First-principles data

SrAu2Al2 (P4/nmm) was studied in r2SCAN meta-GGA, where its bulk elastic modulus equals 83 GPa.